Simulation summary

Within DFT (PBEsol), the band of the N-C stretch of CH2 bonded to C and N (mixed with the N-C stretch of CH3 bonded to N; the higher in wavenumber of 2 such; 3 modes per cell) at the reacting site after the step N-H* + Hf(NEtMe)4 → N-Hf(NEtMe)3* + HNEtMe on Si(100)-(2×1), with one NH2 and one H on each dimer, and every NH2 on the same side of the row (1.2 nm² cell) (remark: the product may have lower forms) is found to have a mean internuclear distance r of the bonds taking part in the stretch of 1.450 Å.

A substitutional platinum impurity at the aluminum site in Ga7AlAs8 (F-43m, no. 216) (atomically ordered alloy) was studied in DD-RSH-CAM (remark: spin-orbit coupling matters here, and is left out; less sure for a partly filled d or f shell), where its (+1/0) defect level above the top of the valence band equals 0.34 eV, its (+1/0) defect level below the bottom of the conduction band equals 1.37 eV, its (0/−1) defect level above the top of the valence band equals 0.77 eV, its (0/−1) defect level below the bottom of the conduction band equals 0.94 eV, its (−1/−2) defect level above the top of the valence band equals 1.33 eV and its (−1/−2) defect level below the bottom of the conduction band equals 0.38 eV.

A Cl atom (bonded to Zr) of intact adsorbed ZrCl4 on non-crystalline HfO2 carrying 6.7 fluorine atoms per nm² of surface (0.84 nm⁻² coverage) was studied in r2SCAN on r2SCAN+rVV10 geometries (remark: one small patch, and a learned potential made the glass; the surface is metastable, as it has a lower form; a bond of the surface opens), where its Q_Bader of Cl (ground state) equals -0.56 e, its Q_Bader of Cl (final state, incl. core-hole charge) equals 0.12 e and its number of electrons gained by the adsorbate on core-hole formation from Bader analysis, which overestimates the charge transfer equals 0.18.

Within HSE06+D3(BJ), interstitial H near the interface of amorphous Al2O3 on monolayer WSe2 (0.4 Å into the monolayer WSe2 from interface 2, bonded to 1 O at charge +1, bonded to 2 Al at charge -1) (remark: one site in one model; a metastable level; its depth differs with its charge; this method missed its lab check; includes rebonding) is found to have a vertical level for charge 0 → -1 above the VBM of monolayer WSe2 of 1.43 eV, an E_relax after vertical transition (0 → -1) of 1.38 eV and a ΔQ (0/-1) of 7.0 amu^½ Å.

Within BEEF-vdW on rescaled rev-vdW-DF2 geometries, inward hopping of O at the Rh (100) facet (O areal density 1.7 nm⁻², from the energetically preferred site in the top 2.15 Å to that 2.15–4.3 Å below the surface) (remark: not checked against measurements; the saddle leads to a state with a displaced host atom; not the effective barrier, as the route passes a lower minimum that would trap the atom) is found to have a transition-state energy relative to the initial state, excluding zero-point energy of 2.14 eV.

*CH3CHCC → *CH3CCC + *H on the Co/Si-terminated CoSi2(110) facet was studied in optB88-vdW//rev-vdW-DF2 (remark: the same calculation in rev-vdW-DF2 missed its lab check), where its forward barrier Ea,fwd, referenced to the adsorbed reactant equals 0.81 eV.

the gas-phase reaction MoO2Br2 + Si(NH2)4 → MoO2(NH2)Br + SiBr(NH2)3 (second reactant: a molecular model of an amino group; surface modeled: silicon nitride) was studied in ωB97X-D3(BJ) (ωB97X-V for some structures) (remark: another of the model's groups binds in the highest saddle, which may lie too low), where its activation entropy at 298 K and 1 bar relative to the separated reactants on the singlet surface equals -202.5 J/(mol K) and its ΔZPVE from the separated reactants to the singlet TS equals 12.3 kJ mol⁻¹.

A substitutional nitrogen impurity at the oxygen site neighboring a substitutional nitrogen impurity at the oxygen site in bixbyite Sc2O3 (ground-state structure at each charge state q) was studied in DD-r2SCAN (remark: the supercell may bias an open shell's anisotropy; not checked against measurements), where its (dE_f/dε_∥)_min over orientations, (001) biaxial strain, tension positive, q = +3, EF = E_VBM equals -206 meV/%, its biaxial strain coefficient of the defect formation energy ((001) plane, tensile positive), highest value over all orientations, charge state +3, Fermi energy at the valence-band edge equals -75 meV/%, its minimum ∂E_form/∂ε over orientations, uniaxial tension along [110] with lateral relaxation, charge state +3, Fermi level at Ev equals -85 meV/% and its maximum strain derivative of the defect formation energy over orientations, uniaxial tension along [110], charge state +3, Fermi level at the VBM equals 15 meV/%.